Computed values

Calculations on MoNbPt2 (space group Pm) ((001) biaxial strain, ε = +1%) with r²SCAN yield a longest distance from Nb to its first shell of neighbours of 2.921 Å and a strain normal to the (001) plane of -1.014 %. Calculations on zinc-blende AlAs (space group F-43m) (-3% uniaxial strain along [111], other dimensions held) with GGA-PBE yield a mean distance to the nearest neighbour of 2.439 Å, a shortest distance from Al to its first shell of neighbours of 2.439 Å and a longest distance from Al to its first shell of neighbours of 2.464 Å.